Calculated properties

Calculations on cleavage of CH₂CH* into CH₂* and CH* on PtSi(011) terminated by Si (axis convention b < a < c) with harmonic transition-state theory on RPBE//rev-vdW-DF2 yield a log₁₀ of the forward rate constant k_f (s⁻¹) at 200 °C of -13.0, a log₁₀ of the forward rate constant k_f (s⁻¹) at 300 °C of -8.7 and a log₁₀ of the forward rate constant k_f (s⁻¹) at 400 °C of -5.6. Calculations on an In atom (with a share of the trapped electrons; neighbours O at 2.16, 2.19, 2.19, 2.25 and 2.55 Å; nearest metal Zn at 2.63 Å; 2.0 Å from the defect) at an O vacancy (charge 0; the missing O was bonded to 1 In, 1 Ga and 2 Zn; nearest metals Zn at 1.8 Å, Ga at 1.9 Å, In at 2.0 Å, Zn at 2.5 Å and Zn at 3.7 Å) in a-InGaZnO₄ obtained at a quenching rate of 270 K ps⁻¹ with LAK on r2SCAN geometries (remark: such values missed their lab check, which had only other elements; a learned potential made the glass) yield a C_Q(¹¹⁵In) of -183 MHz and a quadrupolar asymmetry of 0.88.